Simulation summary

Within r²SCAN+rVV10, Rb2HfTe2F (P-3m1, #164) is found to have a difference in %R between polarizations (λ = 555 nm) of 9 points. La6Mg2P3S4 (R-3m, #166) was studied in r²SCAN+rVV10, where its difference in %R between polarizations (λ = 555 nm) equals 2 points. Tb8P2S7 (P-31m, #162) was studied in r²SCAN, where its difference in %R between polarizations (λ = 555 nm) equals 0 points. YAl2C2 (P-3m1, #164) was studied in r²SCAN, where its difference in %R between polarizations (λ = 555 nm) equals 37 points.